Calculated properties

r²SCAN+rVV10 predicts that TaNb₂Se₅ (No. 194) has a mass per unit volume of 7.49 g/cm³, an energy relative to competing phases of 96 meV per atom, a cohesive energy (E_coh) of 5.34 eV atom⁻¹ and an electronic DOS g(EF) of 0.17 per eV per atom.
r²SCAN+rVV10 gives Cu₆Sn₅O₁₆ (No. 2) a mass per unit volume of 6.79 g/cm³ and a cohesive energy (E_coh) of 4.62 eV atom⁻¹.
r²SCAN+rVV10 gives CuAu₂GeP₂ (No. 2) a mass per unit volume of 9.20 g/cm³, an energy relative to competing phases of 50 meV per atom, a cohesive energy (E_coh) of 3.91 eV atom⁻¹ and an electronic DOS g(EF) of 0.19 per eV per atom.
r²SCAN+U+rVV10 gives CrC₃O₆ (No. 48) a mass per unit volume of 1.87 g/cm³ and an energy relative to competing phases of 118 meV per atom.
r²SCAN+rVV10 predicts that MoGe4P4 (P-1) has a mass per unit volume of 4.97 g/cm³, a cohesive energy (E_coh) of 4.16 eV atom⁻¹ and an electronic DOS g(EF) of 0.073 per eV per atom.
r2SCAN predicts that W₂MoN₅ (No. 8) has a mass per unit volume of 11.05 g/cm³ and a cohesive energy (E_coh) of 6.13 eV atom⁻¹.
r²SCAN+U gives VSiO₃ (No. 15) a mass per unit volume of 4.01 g/cm³ and an energy relative to competing phases of 19 meV per atom.
r2SCAN predicts that Sr₂Ga₃Si₄ (No. 12) has a mass per unit volume of 4.01 g/cm³, an energy relative to competing phases of 79 meV per atom, a cohesive energy (E_coh) of 3.75 eV atom⁻¹ and an electronic DOS g(EF) of 0.18 per eV per atom.